DFT (PBEsol) predicts that the (110) facet of tetragonal intermetallic MgSc2Pd3 [P4/mmm] (9.3 Å thick layer) has a γ_surf of 1.30 J/m2.
r2SCAN meta-GGA predicts that the (110) facet of tetragonal intermetallic MnPd3Al4 [P4/mmm] (6.3 Å thick layer) has a computed E_gap of 0.00 eV.
PBEsol+DMFT predicts that cubic Ba2TiTaO6 (barium titanium tantalum oxide) [Fm-3m] has a largest local d moment surviving at long times in the paramagnet of 0.383 Bohr magnetons and a maximum short-time (τ = 0) d-shell moment of 1.309 Bohr magnetons.
HSE06+D3 gives a sheet of AlIn2Se3 [P1] (2 layers) a cleavage energy of 0.18 J/m2.
MS0 predicts that Zr substituting for W (site 3 of 3) in Ta6W5Al [C2/m] (1 in 10) has a density of states within about 0.4 eV of the Fermi energy of 0.720 states/eV per atom.
mBEEF gives tetragonal LaSnSe (lanthanum tin selenide) [I4/mmm] (remark: doubtful: it includes the strain energy of another functional's geometry) an E_f of -1.45 eV/atom.
BEEF-vdW gives the (110) facet of tetragonal intermetallic Fe8Ga [I4/mmm] (17.9 Å thick layer) a density of states within about 0.2 eV of the Fermi energy of 1.016 states/eV per atom, an electron spin polarization in an energy window around E_F of -45.98 % and a maximum spin magnetic moment on a single atom of 2.674 Bohr magnetons.
HISS gives tetragonal intermetallic MnFe4Ni15 [P4/mmm] a density of states within about 0.4 eV of the Fermi energy of 0.131 states/eV per atom, an electron spin polarization in an energy window around E_F of 39.43 % and a maximum spin magnetic moment on a single atom of 4.069 Bohr magnetons.
DFT (PBEsol) predicts that Ce2Pd2Cd [P4/mbm] has an E_f of -0.58 eV/atom.
r2SCAN+SOC gives the neutral Mo vacancy (VMo) (site 2 of 2) in hexagonal Nb2Mo3N5 (niobium molybdenum nitride) [P-6m2] (40-atom host supercell, chemical potentials taken from the elemental phases) (remark: doubtful: it includes the strain energy of another functional's geometry) a defect formation energy of 0.61 eV.
r2SCAN+SOC gives the (001) surface of YPdGa [Pnma] (15.0 Å film) a density of states within about 0.2 eV of the Fermi energy of 0.557 states/eV per atom.
DFT-LDA gives a sheet of NbSn3S8 [P2/m] (1 layer) a workfunction of 5.93 eV.
r2SCAN meta-GGA gives monoclinic Ni5Al2Ge (nickel aluminum germanide) [C2/m] a length of lattice vector a of 5.248 Å, a b-axis length of 5.249 Å and a c-axis lattice parameter of 7.137 Å.
r2SCAN meta-GGA gives rhombohedral intermetallic AgCu3Ni2Sn2 [R-3m] a volume of 14.2 A^3/atom.
rVV10 predicts that 1T-VS2 has a density of states within about 0.4 eV of the Fermi energy of 0.622 states/eV per atom, an electron spin polarization in an energy window around E_F of 10.94 % and a maximum spin magnetic moment on a single atom of 0.566 Bohr magnetons.
DFT-LDA gives rhombohedral KAgF6 (potassium silver fluoride) [R-3m] a modulus of rigidity (Hill average) of 11.46 GPa, a Hill-averaged Young's modulus of 31.39 GPa, an elastic modulus C11 of 67.04 GPa, an elastic modulus C12 of 32.39 GPa and an elastic modulus C13 of 19.37 GPa.